Simulation summary

Within HSE06, C6H9NO5S in P21 is found to have a calculated least direct gap of 4.94 eV and a calculated band gap with spin-orbit coupling of 4.90 eV.